When rhombohedral AcCsSeTe (space group R3m) is calculated with HSEsol, the calculated VBM–CBM gap is 2.7 eV.
When trigonal BiBr6CdCs (space group P312) is calculated with DFT (LDA), the second-order elastic constant C13 is 12.64 GPa, the second-order elastic constant C33 is 8.93 GPa, the second-order elastic constant C44 is 6.90 GPa, the ν_VRH is 0.359, the longitudinal acoustic velocity (polycrystalline average) is 1.889 km s⁻¹ and the isotropic aggregate V_S is 0.885 km s⁻¹.
When orthorhombic H4KPd2Rb3 (space group Amm2) is calculated with DFT (r2SCAN), the lowest q = 0 optical phonon frequency ν_opt (minus sign if imaginary) is 38.39 cm-1.
When orthorhombic Mg3S2Se (space group Cmcm) is calculated with r2SCAN+D4, the mean electronic dielectric constant ε_∞ is 5.222 and the static refractive index n(0) averaged over directions is 2.285.
We ran hybrid DFT (HSE06) on trigonal O8SnSrV2 (space group P-3m1) and found that its calculated VBM–CBM gap is 4.8 eV.
We ran hybrid DFT (HSE06) on orthorhombic AgMo2Rh (space group Pmmm) (keeping the Mo2RhNi lattice) and found that its DOS near E_F (about ±0.2 eV) is 0.544 states/eV per atom and its average band velocity magnitude at E_F is 5.155 10⁵ m/s.
We ran TM on cubic HfPt7 (space group Fm-3m) and found that its DOS near E_F (about ±0.2 eV) is 0.988 states/eV per atom.
We ran MACE-MPA-0 (machine-learned potential) on orthorhombic O4ScTa (space group Cmmm) and found that its polycrystalline shear modulus in the Voigt-Reuss-Hill approximation is 89.84 GPa, its Hill-averaged Young's modulus is 232.4 GPa, its ν_VRH is 0.293, its longitudinal acoustic velocity (polycrystalline average) is 6.824 km s⁻¹, its isotropic aggregate V_S is 3.691 km s⁻¹ and its elastic Debye temperature θ_D is 533.2 K.
We ran DFT (PBEsol) on FrCsRhF5 (space group Pmmm) and found that its polycrystalline shear modulus in the Voigt-Reuss-Hill approximation is 13.13 GPa, its Hill-averaged Young's modulus is 33.50 GPa, its ν_VRH is 0.276, its longitudinal acoustic velocity (polycrystalline average) is 2.845 km s⁻¹, its isotropic aggregate V_S is 1.583 km s⁻¹ and its elastic Debye temperature θ_D is 187.5 K.
When Y2CuGa (space group Fm-3m) is calculated with DFT (LDA), the lowest q = 0 optical phonon frequency ν_opt (minus sign if imaginary) is 72.96 cm-1.
When hexagonal At3CaNa (space group P63/mmc) (under 1 GPa) is calculated with WC, the calculated direct band gap is 1.539 eV.
We ran PET-MAD-S 1.6 (machine-learned potential) on tetragonal F4La2S2Sr (space group I4/mmm) ((001)-plane biaxial strain: +0.5%) (remark: without LO-TO splitting) and found that its top zone-centre optical mode is 371 cm-1.
When rhombohedral CdHg3S3Se (space group R3m) is calculated with Stillinger-Weber (force field), the mean atomic volume is 26 Å^3/atom.
We ran DD-r2SCANH on 27R-CSi (space group R3m) and found that its calculated direct band gap is 4.571 eV. Experiment gives CSi (3C, F-43m) a smallest direct gap of 6.0 eV (298 K).
We ran PET-OMat-S (machine-learned potential) on tetragonal CdNi2Pt3 (space group P4/mmm) and found that its polycrystalline shear modulus in the Voigt-Reuss-Hill approximation is 56.93 GPa, its Hill-averaged Young's modulus is 154.8 GPa, its second-order elastic constant C11 is 261.3 GPa, its second-order elastic constant C12 is 127.7 GPa, its second-order elastic constant C13 is 165.5 GPa and its second-order elastic constant C33 is 216.6 GPa.
When orthorhombic CaCuIn2 (space group Cmcm) (under 1 GPa) is calculated with DFT (PBEsol), the DOS near E_F (about ±0.2 eV) is 0.300 states/eV per atom.
We ran DFT (r2SCAN) on monoclinic FeOP (space group P21/c) and found that its DOS near E_F (about ±0.4 eV) is 0.172 states/eV per atom, its spin polarisation of the electronic states near the Fermi level is -98.10 % and its largest atomic spin magnetic moment is 1.075 Bohr magnetons.
When trigonal ScZn2 (space group P-3m1) is calculated with DFT (r2SCAN), the a-axis length is 4.536 angstrom, the lattice parameter c is 5.638 angstrom, the density is 5.808 g cm⁻³ and the mean nearest-neighbour (NN) spacing is 2.739 angstrom.
We ran DFT (r2SCAN) on cubic AuCuLu2 (space group Fm-3m) (keeping the Y2CuAu lattice) and found that its DOS near E_F (about ±0.2 eV) is 0.534 states/eV per atom and its average band velocity magnitude at E_F is 5.572 10⁵ m/s.
When Ni2AgCuIn2 (space group P3m1) (-3% biaxial strain in the (11-20) plane) is calculated with DFT (LDA) (remark: doubtful), the strain-induced change in total energy is 18.44 meV per atom.
When trigonal Cl2HK3 (space group P-3m1) (uniaxial strain ∥ [11-20]: +1.5%) is calculated with DFT (PBEsol), the mean atomic volume is 28 Å^3/atom.
When cubic CdLaMgSc (space group F-43m) (uniaxial strain ∥ [100]: +1%) is calculated with hybrid DFT (HSE06) (remark: without LO-TO splitting), the top zone-centre optical mode is 213 cm-1.
When tetragonal CaO4S (space group I41/amd) is calculated with DFT (r2SCAN), the second-order elastic constant C33 is 230.1 GPa, the second-order elastic constant C44 is 47.09 GPa, the ν_VRH is 0.299, the longitudinal acoustic velocity (polycrystalline average) is 6.644 km s⁻¹, the isotropic aggregate V_S is 3.554 km s⁻¹ and the elastic Debye temperature θ_D is 511.2 K. Experimentally, CaO4S (anhydrite, Cmcm) has a Poisson's ratio of 0.26, a longitudinal speed of sound of 5.64 km/s (isotropic polycrystal average) and a transverse speed of sound of 3.4 km/s.
When Ta2CrRu (space group P4/mmm) is calculated with hybrid DFT (HSE06), the mean atomic volume is 15 Å^3/atom.
We ran DFT (LDA) on tetragonal C2Ge7Sn (space group I-4m2) ((100)-plane biaxial strain: +1%) and found that its strain-induced change in total energy is 1.834 meV per atom and its mean biaxial stress (tension positive) is 1.652 GPa.
When orthorhombic AlCo4GaSn2 (space group Pmmm) is calculated with DFT (r2SCAN), the net magnetization is 0.4 Bohr magnetons per atom.
We ran MS-B86bl on tetragonal AlNbPt2 (space group P4/mmm) and found that its mean atomic volume is 15 Å^3/atom.
When Bi2CrInO6 (space group R3) is calculated with B3PW91, the largest atomic spin magnetic moment is 2.837 Bohr magnetons.
We ran AM05 on monoclinic La2PdZn2 (space group C2/m) and found that its calculated VBM–CBM gap is 0.0 eV.
We ran mBEEF on tetragonal LiSe2Y (space group I41/amd) (keeping the LiYS2 lattice) and found that its calculated VBM–CBM gap is 1.9 eV.
We ran PET-OMat-S (machine-learned potential) on Al5P3AsSb (space group R3m) (remark: without LO-TO splitting) and found that its top zone-centre optical mode is 437 cm-1.
We ran PET-OMat-S (machine-learned potential) on tetragonal AgPt2V (space group P4/mmm) and found that its second-order elastic constant C44 is 73.66 GPa, its ν_VRH is 0.320, its longitudinal acoustic velocity (polycrystalline average) is 4.191 km s⁻¹, its isotropic aggregate V_S is 2.155 km s⁻¹ and its elastic Debye temperature θ_D is 288.8 K.